Al5As3GaP3 (Pmm2) by PBE → empirically estimated Vickers hardness 6.612 GPa, longitudinal sound velocity vl (polycrystalline) 6.368 km/s, polycrystalline shear wave velocity 3.665 km/s, Debye temperature from elastic wave velocities 431.3 K
Al4Cu4PdSn (Cm), Al(Cu)^0 (next to 4 Al, 3 Cu, 1 Pd and 2 Sn), 30-site supercell, all Δμ = 0 relative to the elemental phases by PBEsol → defect formation energy 0.83 eV
Co2Si2Zr (100) surface (I4/mmm), slab thickness = 7.4 Å by LDA → E_vac − EF 4.77 eV
LuRu2Si2 (I4/mmm), Ni(Si), substituted fraction x = 1/10 by r2SCAN+rVV10 → substitution energy E_sub 2.65 eV